Calculated properties

Q: What does PBEsol ΔSCF on r²SCAN+rVV10 geometries give for a surface O atom (bonded to H and Si, and to W of the adsorbate; donating an H bond to O; 0.3 Å below the adsorbate-free surface's top heavy atom) beside the adsorbed product of the step O-WF5* + Si2H6 → O-WHF4* + SiH2(SiH3)F (earlier: WF6 binds at O-H and loses F as HF) on (101) surface of α-cristobalite SiO2 with a single-silanol density of 4.9 nm⁻² (at a coverage of 0.61/nm²) (remark: its lab check passed, but had no case like this; the product may have lower forms)?
A: The O 1s XPS binding energy referred to the vacuum level of the surface before adsorption and calibrated to a single measured peak is 538.61 eV and the O 1s relative binding energy (substrate line set to zero) is 0.67 eV.

Q: What does optB88-vdW//r²SCAN+rVV10 give for the reaction Ru(EtCp)(dmpd) → C14H19Ru* + H* (by C-H scission; Ru(EtCp)(dmpd) = (2,4-dimethylpentadienyl)(ethylcyclopentadienyl)ruthenium) at a full inhibitor layer of butanal (bound by butanal → C4H7O* + ½ H2; 3.8 per nm²), less one molecule per cell, on clean (0001) surface of ruthenium (supercell area of 1.57 nm²) (remark: not checked against measurements)?
A: The transition-state level, with the zero of energy at the separated reactants is -0.19 eV, the E_a from the adsorbed state is 0.79 eV, the shift of the transition-state energy by the inhibitor, inhibited less uninhibited surface, each at its best site is 0.86 eV and the ΔE, separated reactants → adsorbed products is -0.90 eV.

Q: What does HSE06 ΔSCF on r²SCAN geometries give for an In atom (with a share of the trapped electrons; neighbours O at 2.11, 2.13, 2.27 and 2.56 Å; nearest metal In at 2.94 Å; 3.6 Å from the defect) at interstitial H (charge -1; as a hydroxyl; nearest metals Zn at 2.2 Å, Ga at 2.2 Å, Ga at 2.6 Å, Zn at 2.8 Å and In at 3.1 Å) in amorphous InGaZnO4 (remark: not checked against measurements; a learned potential made the glass; metals trap two of the electrons, and in HSE06 such forms are almost never as stable as charge +1; includes a lasting rearrangement of the glass; without the cell's charged background, about 0.2 eV higher per unit of positive charge)?
A: The In 3d BE shift vs. mean In BE of the defect-free film is -0.37 eV.

Task: estimate the r²SCAN+rVV10 result for a Pca2_1 HfO2 (111) slab in vacuum (5 cation layers) (polar along c, each face carrying 3 H2O per 45 Å² surface cell) (remark: not checked against measurements).
Answer: E_rel of the parent crystal (reference: bulk monoclinic P21/c) 44.8 meV per cation

Q: What does DFT-r2SCAN give for H_i-H_i in Si-I (charge 0, nearly D2d symmetry, local vibrational mode: the highest of 4, mainly a stretch of H-H)?
A: The harmonic frequency is 3787 cm^-1, the harmonic mode frequency ω (64-site supercell, Brillouin zone sampled at one point) is 3786 cm^-1 and the harmonic vibrational frequency of the doubly deuterated defect (both H → D) is 2679 cm^-1.